crystal & space group & case & method & remark & electron affinity [eV] & experiment \\
\hline
AlInP2 & - & slab model of the (11-20) surface, about 8 Å thick ({110} on the underlying cubic axes) & WC & - & 4.12 & - \\
beta-GaInO3 (100) & - & 12.7 Å film & GGA-PBEsol & - & 4.94 & - \\
AuS2Y (11-20) & P3m1 & 4.4 Å film & GGA-PBE & - & 3.28 & - \\
MgTe & - & (10-10) film, about 12 Å thick, with Se for the outermost Te & PBE+D3(BJ) & - & 3.47 & - \\
zincblende GaSb (110) & F-43m & 13.2 Å film & GGA-PBE & - & 4.08 & electron affinity = 4.06 eV (single crystal, (110) face, photoelectric threshold minus gap) \\
BrPPt & P3m1 & 2D sheet, 2 layers & DFT-LDA & doubtful & 4.71 & - \\
GeN4Si2 (010) & P21/m & 4.4 Å film & GGA-PBE & - & 5.24 & - \\
AlAs2Ga (11-20) & P3m1 & 4.0 Å film & HSE06@PBE & - & 3.40 & - \\
rhombohedral GeTe (11-20) & - & 12.5 Å film & GGA-PBEsol & - & 4.14 & GeTe (R3m): electron affinity = 4.2 eV (2e+20 carriers per cm³, from Al-Al2O3-GeTe junction, tunnelling) \\
AlAs & - & slab model of the (110) surface, about 12 Å thick, with Sb for the outermost As & PBE0@PBE & - & 3.74 & - \\
Al2PSb (11-20) & P3m1 & 8.2 Å film & GGA-PBEsol & - & 3.92 & - \\
B3NP2 (100) & Imm2 & 9.0 Å film & HSE06@PBE & - & 4.16 & - \\
antifluorite Mg2Sn & Fm-3m & (111) surface, 3.9 Å film & r²SCAN & - & 3.10 & - \\
CuPt-ordered AsGa2P (11-20) & - & 7.8 Å film & PBEsol+D3 & - & 4.15 & - \\
HfO2 & Pca21 & (100) surface, 7.9 Å film & DFT-LDA & - & 3.57 & HfO2 (phase not stated): electron affinity = 2.7 eV \\
MoW3S8 & - & sheet & HSE & - & 3.76 & - \\